Computed values

intermetallic U2Pt2In in #127 / OFR2 (remark: not the ground state; doubtful: it includes the strain energy of another functional's geometry) / formation energy per atom: -0.6 eV/atom
intermetallic RhPd2Cu9 in #123 / DFT-r2SCAN / electronic density of states near the Fermi level (within about 0.4 eV): 0.549 states/eV per atom
Bi2SbTe(11-20) slab in #166, d_slab = 9.2 Å / MGGAC / electron work function: 4.4 eV
Hf2CSe in #160 / DFT-PBEsol / c33: 335.5 GPa / c44: 145.4 GPa / νH: 0.208 / longitudinal sound velocity vl (polycrystalline): 5.337 km/s / transverse acoustic velocity vT in polycrystalline form: 3.242 km/s / Debye temperature derived from elastic moduli: 428.5 K
ordered In0.875Ga0.125As0.75Sb0.25 in #6 / DFT (LDA) / calculated energy of the lowest unoccupied state relative to the highest occupied state: 0.000 eV
intermetallic MgScZn3 in #11, neutral vacant scandium site, pure-element reservoirs, 40-atom supercell / SevenNet-l3i5 (machine-learned potential) / defect formation energy: 1.9 eV
ordered Y4Ge2.5Sn0.5 in #82, neutral vacant germanium site (site 1 of 2), pure-element reservoirs, 28-atom supercell / BEEF-vdW (remark: doubtful: it includes the strain energy of another functional's geometry) / defect formation energy: 3.1 eV
Fe5Si3 (iron silicide) in #193, tungsten on the iron site (15-fold site), 1 out of 20 / DFT-HSE06 / electronic density of states near the Fermi level (within about 0.4 eV): 0.237 states/eV per atom / spin polarisation near the Fermi level: -29.24 % / total spin magnetic moment of the cell: 39.57 μB / largest atomic spin magnetic moment: 2.599 μB